Simulation summary

Sc3Sb2Se (Immm) by r2SCAN meta-GGA -> volume per atom 24 A^3/atom